Simulation summary

At the r2SCAN+D3(BJ) level, nitrogen (N) in C2/m (at 2 GPa) shows an average volume per atom of 16 Å3/atom.